First-principles data

* wurtzite GaN alloyed with Li and Ta at 8.33% and 8.33% of the cation sites, respectively, zero pressure, one Ga40Li4Ta4N48 SQS: DFT-HSE06 (remark: not checked against measurements) kt^2 1.6 %
* amorphous Ga-Zn oxide (Ga:Zn = 1:1), O atom (bonded to 1 Ga and 3 Zn; 3.55 Å from the defect) at an O vacancy holding two H (charge +2; as one H on metal and a hydroxyl; the missing O was bonded to 2 Ga and 1 Zn; nearest metals Ga at 1.7 Å, Ga at 2.1 Å, Zn at 2.2 Å, Zn at 3.3 Å and Zn at 3.5 Å): LAK on r2SCAN geometries (remark: such values missed their lab check; a learned potential made the glass; the sign means little, as η is near 1) ¹⁷O C_Q 2.93 MHz
* gas-phase reaction CH3NC(CH3)NCO → CH3C(N)NCO + CH3: ωB97M-V//PBE0-D3(BJ) in PySCF (remark: not checked against measurements) ΔrH(298 K) 334.3 kJ/mol
* wurtzite GaN, stress-free, uniform polarization reversal through the layered hexagonal structure: DFT (LDA) spontaneous polarisation along c, taken as half the switched charge 136.6 μC/cm2
* V_O defect in amorphous In-Ga-Zn oxide, In/Ga/Zn = 2/3/1, 174-atom cell, configuration 3: r2SCAN + transition-state theory (remark: a learned potential made the glass; not checked against measurements) common logarithm of the defect's diffusion coefficient in cm² s⁻¹, charge state +2, 100 °C -20.6, common logarithm of the defect's diffusion coefficient in cm² s⁻¹, charge state +2, 200 °C -16.8, common logarithm of the defect's diffusion coefficient in cm² s⁻¹, charge state +2, 300 °C -14.3, common logarithm of the defect's diffusion coefficient in cm² s⁻¹, charge state +2, 400 °C -12.6
* AlCl3 on the fully Si–H terminated 4H-SiC(0001) surface, non-dissociative adsorption, θ = 1.02 nm⁻²: RPBE-D3//r2SCAN+rVV10 (remark: not checked against measurements; counts from the monomer, though the vapour can be largely dimers) adsorption energy (negative if bound) -0.49 eV
* bare Ru(0001) surface, reaction Ti(NMe2)4 → C8H23N4Ti* + H* (by C-H scission; Ti(NMe2)4 = tetrakis(dimethylamido)titanium) at a full inhibitor layer of aniline (bound by aniline → C6H6N* + ½ H2; 1.9 per nm²), less one molecule per cell,, cell footprint 1.57 nm², gas pressure set to 10 Pa: transition-state theory on rev-vdW-DF2//r2SCAN+rVV10 (remark: not checked against measurements; with estimated vibrations) Arrhenius activation energy of the reaction from the adsorbed state at 250 °C 0.42 eV, log10 of the surface reaction rate constant relative to the adsorbed state, k in s⁻¹, T = 250 °C 9.0, log10(k_rev/s⁻¹) at 250 °C 3.7, log10 of the reaction probability at 250 °C 0.0
* water-induced Si–Ge bond scission in aqueous Si(GeH3)(OH)2-GeH3 (a molecular model of SiGe), +3 explicit H2O, pure H2O, associative: DLPNO-CCSD(T)/CBS//B3LYP-D4 plus ωB97M-V/SMD solvation (remark: this method missed its lab check; ωB97M-V's barriers for Ge and SiGe are far above those from measured etch rates) effective activation Gibbs energy at 25 °C (maximum rise above the lowest preceding minimum, reactants included) 87.6 kJ/mol, decadic logarithm of the Eyring–Polanyi rate per bond in s⁻¹ at 25 °C in neat water -2.6
* the gas-phase dissociation SiHF2I⁺ → SiHF2 + I⁺: ωB97M-V//ωB97X-D3(BJ) (remark: not checked against measurements) energy change on dissociation at 0 K 3.71 eV
* two H sitting in one O vacancy of amorphous In-Zn oxide having In:Zn = 1:5: DFT-r2SCAN (remark: a learned potential made the glass; not checked against measurements; in r2SCAN it would probably ionise first at some sites) site-to-site variation (standard deviation) of the lowest single-step migration energy, H moving among metals at charge 0 0.19 eV
* the gas-phase dissociation MoH(CO)⁺ → Mo(CO)⁺ + H: ωB97M-V//ωB97X-D3(BJ) (remark: not checked against measurements) energy change on dissociation at 0 K 2.07 eV
* the gas-phase dissociation MoCp(CO)2(NO) → Mo(CO)2(NO) + Cp: B2GP-PLYP-D3(BJ)//ωB97X-D3(BJ) (remark: not checked against measurements; the double hybrid and the other functionals disagree; spin-contaminated) bond dissociation energy at 0 K 6.05 eV